compound & space group & system & method & remark & result \\
\hline
wurtzite ZnO & P63mc & Os on Zn's site, charge +1, spin 3/2, about Cs symmetry, nucleus: Zn with 4 O at 1.92 to 2.07 Å, 2.96 Å from the atom with the most spin, mean of 2 alike & HSE & the ground state is unsure & quadrupole coupling eQVzz/h of ⁶⁷Zn 27.5 MHz; field-gradient asymmetry η 0.25; net spin on the atom (in its Voronoi cell) 0.005 electrons; net s spin on the atom (in its PAW sphere) 0.003 electrons; net d spin on the atom (in its PAW sphere) 0.002 electrons \\
indium gallium zinc oxide & P2/m & complex of tungsten incorporated on the indium sublattice and a fluorine interstitial defect, Ga and Zn ordered in rows, charge +1, spin 1/2, on the In site with 6 O at a mean 2.19 Å, about Cs symmetry, nucleus: Zn with 4 O at 1.96 to 2.05 Å, 3.52 Å from the atom with the most spin, mean of 2 alike & DD-PBE0 on HSE06 geometries & sensitive to the k-mesh & quadrupole coupling eQVzz/h of ⁶⁷Zn 11.1 MHz; net spin on the atom (in its Voronoi cell) 0.001 electrons \\